DFT results

| Crystal | Case | Functional | Remark | Result |
|---|---|---|---|---|
| diffusion of the interstitial H along the coincidence interface of RuAl(110) with O-terminated α-quartz SiO2(0001) | 10:6 heterointerface supercell, azimuthal angle 0°, misfit strain of 1.1% and -1% accommodated in SiO2 | r²SCAN | this method missed its lab check; an idealized interface; some host atoms leave their sites in the lowest form; the host has moments that may be an artifact; not relaxed in its magnetic state; the interface was relaxed in a higher electronic state | segregation energy from the same defect in bulk RuAl (negative if bound) -1.17 eV |
| polar orthorhombic (Pca21) HfO2 with Ca on 6.25% of the cation sites and compensating vacancies on 3.12% of the O sites | clamped to the polar phase's (001) plane at 0% biaxial strain, in its own lowest orientation, one quasi-random Hf30Ca2O62 cell | PBEsol | not checked against measurements | energy relative to the polar Pca21 film 0.0 meV per formula unit |